{"formula": "O1 Zn1", "case": "substitutional P on the O site, defect charge -1, concentration 1e20 cm⁻³, carrier-phonon scattering not included", "xc": "r2SCAN + T-matrix and Boltzmann transport", "remark": "this method missed its lab check on dopants that give free carriers; the change in the bonds probably reaches beyond the atoms calculated", "⟨τph-def⁻¹⟩ at 1.5 THz (mass difference only) [ns⁻¹]": 0.044, "⟨τph-def⁻¹⟩ at 2 THz (mass difference only) [ns⁻¹]": 0.15, "⟨τph-def⁻¹⟩ at 3 THz (mass difference only) [ns⁻¹]": 1.1, "⟨τph-def⁻¹⟩ at 4 THz (mass difference only) [ns⁻¹]": 0.86}
{"formula": "aqueous cleavage of the Si-O bond of Si(CH3)3-OSi(OH)3 (a cluster model of a silylated oxide or low-k film) by water (helped by H2SO4)", "case": "3 additional explicit water molecules, 1 M preassociated etchant, direct pathway without adduct formation", "xc": "B3LYP-D4/C-PCM", "remark": "this method missed its lab check", "Gibbs free energy at 25 °C of the upper point relative to the lower point (points taken from the ωB97M-V barrier) [kJ/mol]": 84.6}
{"formula": "Mo-doped ZnO (P63mc, 2.08% of Zn sites substituted, 8.8×10²⁰ cm⁻³)", "case": "neutral dopants on a regular lattice, r2SCAN cell of the dopant-free crystal, SOC off", "xc": "LAK on r2SCAN geometries", "remark": "the same calculation in HSE06 missed its lab check; the Fermi level is uncertain", "Fermi level with the valence band maximum set to zero [eV]": 2.852, "doping-induced increase in optical bandgap [eV]": 1.565}
{"formula": "aqueous Si–Si hydrolysis of the silicon model cluster Si(SiH3)3–SiH3", "case": "direct reaction in pure water with 3 more waters included explicitly, no intermediate adduct", "xc": "ωB97M-V/C-PCM//B3LYP-D4", "remark": "this method missed its lab check; in ωB97M-V/SMD it lies below a neighboring minimum, so is no barrier from that side", "ΔG(TS2, 2 H transfers) vs. separated reactants at 25 °C [kJ/mol]": 151.5}